Task: estimate the hybrid DFT (HSE06) result for N on O's site next to Si on Hf's site in HfO2 in Pca21 (in its lowest form at each charge) (remark: a charge isn't stable at this strain; not checked against measurements).
Answer: ΔE_form (+2% biaxial strain, (001) plane, q = +1, E_F at VBM) -48 meV